First-principles data

| Compound | System | Functional | Remark | Result |
|---|---|---|---|---|
| hexagonal La$_{2}$O$_{3}$ (0001), bare before modification, with 0.8 O/nm² substituted by 2 Br each | reaction O(surface) + 2 HBr(g) → 2 Br(surface) + H2O(g), 1.20 nm² cell | HSE06//r2SCAN+rVV10 | not checked against measurements | mean ΔE$_{rxn}$ from zero up to this coverage -2.67 eV |
| α-cristobalite SiO$_{2}$(101) slab bearing 4.9 single silanols (≡Si-OH) per square nanometer of surface | band of the symmetric C-H stretch of CH3 bonded to N (4 modes per cell) at the reacting site after the step O-SiMe3* + SiH(NMe2)3 → O-SiH(NMe2)2* + SiMe3(NMe2) (earlier: SiMe3(NMe2) binds at O-H and loses NMe2 as HNMe2), 1.6 nm² cell | r2SCAN+rVV10 | such values missed their lab check in r2SCAN+rVV10; the product may have lower forms | harmonic wavenumber of the lowest mode in the band 2962 cm⁻¹; harmonic wavenumber of the highest mode in the band 2976 cm⁻¹; harmonic frequency ω seen with the IR field perpendicular to the surface plane 2971 cm⁻¹; harmonic wavenumber ν̃ probed by an in-plane electric field 2966 cm⁻¹ |
| the gas-phase dissociative ionization e⁻ + ScCp2Br → ScCpBr⁺ + Cp + 2 e⁻ | - | ωB97M-V//ωB97X-D3(BJ) | not checked against measurements | thermodynamic energy threshold E$_{thr}$ at 0 K 10.24 eV |
| yttrium-doped wurtzite Al$_{0.67}$Sc$_{0.33}$N (16.7% of cation sites) | (0001) film at -3% biaxial strain, one quasi-random Al24Sc16Y8N48 cell, uniform polarization reversal through the layered hexagonal structure | r2SCAN+rVV10 | this method missed its lab check; real films switch at far lower fields | intrinsic coercive field from max. dE/dP along the path, forward switching 46.2 MV/cm; E$_{c}$,int from the path's maximum slope, backward direction 45.5 MV/cm |
| reaction Mo((CH3)3CN)2(N(CH3)2)2* → Mo((CH3)3CN)(N(CH3)2)2* + (CH3)3CN* on Mo/Si-terminated tetragonal MoSi2(110) | - | rev-vdW-DF2 | this method puts whole depositions too far uphill | ΔE$_{r}$ (each adsorbed species calculated separately) -1.88 eV |
| gallium nitride | $\mathrm{Ga_{i}}$–$\mathrm{P_{N}}$ center, net spin 0 μB at charge +3 and 1 μB at charge +2, in a metastable form at charge +3 | hybrid DFT (HSE06) | one charge is never the lowest (negative U); such values missed their lab check | E$_{rel}$ (q = +3, from the q = +2 geometry) 0.88 eV; S$_{HR}$ in charge state +3, from the geometry of charge state +2 36; accepting-mode phonon energy ħΩ for charge state +3, along the +3/+2 configuration coordinate 21 meV; E$_{rel}$ (q = +2, from the q = +3 geometry) 0.69 eV; S$_{HR}$ in charge state +2, from the geometry of charge state +3 34; accepting-mode phonon energy ħΩ for charge state +2, along the +3/+2 configuration coordinate 17 meV |
| amorphous InGaZnO$_{4}$ bearing 6.9 OH groups per square nanometer | surface In atom (bonded to 4 O, and to O of the adsorbate; 0.7 Å below the adsorbate-free surface's top heavy atom) beside the adsorbed product of the step O-In(acac)2* + H2O → O-In(OH)(acac)* + Hacac (earlier: In(acac)3 binds at O-H and loses acac as Hacac), coverage 0.86 per nm² | r2SCAN ΔSCF on r2SCAN+rVV10 geometries | its lab check passed, but had no case like this; one small patch, and a learned potential made the glass; the surface is metastable, as it has a lower form; the product may have lower forms | In 3d5/2 binding energy shift relative to the substrate peak 0.05 eV; initial-state In 3d5/2 chemical shift referenced to the substrate signal -0.33 eV; final-state term of ΔE$_{B}$(In 3d5/2) relative to the substrate peak 0.38 eV |
| aqueous conversion of [Mg(C2H5O7P2)(H2O)4]⁻ (octahedral, singlet, ligand bound by 2 phosphoryl O, protonated at alcohol O and phosphoryl O) to [Mg(C2H5O7P2)(H2O)3]⁻ (square pyramidal, singlet, ligand bound by 2 phosphoryl O, protonated at alcohol O and phosphoryl O) | balanced by liquid water; ligand, in any protonation state: 1-hydroxyethane-1,1-diphosphonate | PBE0-D3(BJ)/SMD//B3LYP-D4 with no outer waters | not checked against measurements | standard free energy change ΔG° at 25 °C 14.8 kJ/mol |
| an extra La atom in hydrogenated amorphous silicon carbonitride (SiCN:H) with 21% H | charge +1, Fermi level at mid-gap, mean over cells' lowest sites | PBEsol on r2SCAN geometries | not checked against measurements; the glass is a bond-switching model; the guest binds to a flaw of the glass in some cells; the glass settled further in some cells | E$_{sol}$ vs. bulk La -3.65 eV; dissolution energy with respect to a free La atom -8.40 eV |
| bare (010) β-Ga$_{2}$O$_{3}$ | surface O atom (bonded to Mo of the adsorbate; 0.1 Å above the adsorbate-free surface's top heavy atom) beside intact adsorbed MoF6, coverage 0.73 per nm² | r2SCAN+rVV10 | the surface is metastable, as it has a lower form; partly dissociated, with a bond stretched by over 18%; at best metastable, as a reacted form is lower; a bond of the surface opens | O(surface)-Mo(adsorbate) bond distance 1.73 Å |
| cuprite copper(I) oxide | $\mathrm{N_{O}}$–$\mathrm{N_{O}}$ center, in its lowest form at each charge | hybrid DFT (HSE06) | the spin is unsure; the supercell may bias an open shell's anisotropy; not checked against measurements | lowest eigenvalue of the elastic dipole tensor in charge state 0 (positive for lattice expansion) -3.2 eV; second-largest principal component of the elastic dipole tensor for charge state 0 (positive if the defect expands the lattice) -2.9 eV; maximum eigenvalue of the elastic dipole tensor P$_{ij}$ for q = 0 (positive = expansive) -1.2 eV |
| AlH(CH$_{3}$)$_{2}$Cl(ads) → Al(CH$_{3}$)$_{2}$Cl(ads) + H(ads) on RuAl(110) with mixed Al/Ru termination | - | rev-vdW-DF2 | this method puts whole depositions too far uphill | ΔE$_{r}$ (each adsorbed species calculated separately) -0.53 eV |